DFT results

Formula  Method  Remark  Breaking Ti-C bond distance at the TS [angstrom]  Transition-state C–H distance for the bond being formed [angstrom]  abs(ν_imag) at the TS, rigid slab [cm-1]  net adsorbate charge at the transition state from Bader analysis [e]  ΔE_ZPE‡ for the forward reaction [eV]
reaction Ti(CH3CH(CH2)CH3)Cl3* + H* → TiCl3* + CH3CH(CH3)CH3* on Al-terminated γ-TiAl(110)  rev-vdW-DF2  a much lower path may exist  2.27  1.65  647  -1.68  -0.04